Zn2Pb5S5Se2 [Cm] was studied in WC, where its calculated band gap equals 0.75 eV.
Within B3LYP, CuMgAlSe3 [Cm] (on the lattice of CuCdAlSe3) is found to have a calculated band gap of 2.16 eV.
Ba3Sr2CaPd3Ag3 [C2] was studied in HSE, where its calculated band gap equals 0.00 eV.
Co2WSi3 [P-4m2] (under biaxial strain of +0.8% in the (001) plane) was studied in SOGGA, where its calculated band gap equals 0.18 eV.
Sr3Ga3Si2SbO14 [P321] (in the unit cell of Ba3Ga3Si2SbO14) was studied in GW (G0W0 from r²SCAN), where its calculated band gap equals 5.67 eV.
InCo4NiSe8 [F-43m] was studied in PBEsol+DMFT, where its calculated band gap equals 0.00 eV.
Within GGA-PBEsol, dizirconium silicide (Zr2Si) [P6_3/mmc] is found to have a calculated band gap of 0.00 eV. As measured, Zr2Si (tetragonal, I4/mcm) has a band gap of 0 eV (metallic, no gap).
C4H5BrClN3 [P-1] was studied in HSE06+D3, where its calculated band gap equals 3.51 eV.